Calculated properties

| formula | space group | functional | theoretical density [g/cc] | decomposition energy ΔEd (compound minus competing phases) [meV atom⁻¹] | cohesive energy [eV/atom] | density of states at the Fermi level [per eV per atom] |
|---|---|---|---|---|---|---|
| rhombohedral Sc3ZrC2 | R-3m | r2SCAN | 3.96 | 37 | 6.10 | 0.67 |